Simulation summary

Sn5SiC6 [P31m] by PBEsol → E_form 0.60 eV/atom
Mg2CdZnO4 [P3m1, trigonal] by LDA (remark: without LO-TO splitting) → highest optical phonon frequency at Γ 638 cm⁻¹